{"compound": "single copper adatom on copper (100) with magnesium on a quarter of the top-layer lattice sites", "method": "transition-state theory on RPBE with r2SCAN+rVV10's prefactor", "remark": "not checked against measurements; the adatom is metastable, as it's lower once it enters or rearranges the surface; the added element's arrangement is assumed", "per-path rate constant for hopping in the lowest-barrier direction at 25 °C [s⁻¹]": 180000, "per-path rate constant for hopping in the lowest-barrier direction at 100 °C [s⁻¹]": 6.2e+06, "per-path rate constant for hopping in the lowest-barrier direction at 250 °C [s⁻¹]": 3.5e+08, "per-path rate constant for hopping in the lowest-barrier direction at 400 °C [s⁻¹]": 3.3e+09}
{"compound": "a single Ru adatom on two layers of pseudomorphic Pd on Ru(0001)", "method": "transition-state theory on r2SCAN+rVV10", "remark": "not checked against measurements; the added element's arrangement is assumed", "per-path rate constant for hopping in the lowest-barrier direction at 25 °C [s⁻¹]": 8.1e+10}